First-principles data

We ran HSE on a Ga vacancy near the interface of Al2O3 on GaN(0001) (interface 2: N-polar GaN(000-1) against Al2O3, site 1.6 Å into GaN with 4 N neighbours) (remark: one site in one model; the defect moves or rebonds away from this site; not converged with the cell's size; this method missed its lab check; includes rebonding) and found that its vertical level above valence band of GaN (charge +4 to +3) is 1.16 eV, its relaxation energy after the vertical transition (charge +4 to +3) is 0.72 eV, its vertical level above valence band of GaN (charge +3 to +4) is -0.47 eV, its relaxation energy after the vertical transition (charge +3 to +4) is 0.91 eV and its mass-weighted displacement ΔQ between the charge states (+4/+3) is 6.0 amu^½ Å.